| Formula | System | Theory | Breaking hydrogen–sulfur bond distance [Å] | H-S Mayer bond order (breaking bond) | r_Mo–S (forming bond) [Å] | MBO of the forming Mo–S bond | r_H–O (forming bond) [Å] | MBO of the forming H–O bond |
|---|---|---|---|---|---|---|---|---|
| gas-phase addition TS for MoO2Br2 + H2S → MoO(OH)(SH)Br2 | singlet path | ωB97X-D3(BJ) | 1.63 | 0.51 | 2.59 | 0.78 | 1.22 | 0.42 |